First-principles data

HfPtSi(001) surface (Pnma, no. 62) (film 18.7 angstroms in thickness) was studied in optB86b-vdW, where its calculated energy band gap equals 0.00 eV.
Within PET-OMat-S (machine-learned potential), Pt substituting for Co in TiMoCo (Ima2) (1 in 8) is found to have a substitutional energy of -0.45 eV.
Within B3LYP, neutral W_Te in WMoSe3Te (P3m1, no. 156) (24-atom supercell) (remark: doubtful) is found to have a calculated largest eigenvalue gap in the neighborhood of the Fermi level of 0.584 eV and a calculated HOMO-LUMO gap of 0.584 eV.
Within GGA-PBEsol, the (110) surface of Na2ZnGeO4 (C2221) (10.9 Å film) is found to have a calculated lowest direct band-gap energy E_dir of 2.676 eV.